Task: estimate the DFT (r2SCAN) result for triclinic BGe₅N₈ (P1) (close dopant pair).
Answer: cell length a 5.781 Å, b-axis length 8.003 Å, c 8.018 Å and closest separation of the B atom pair 3.002 Å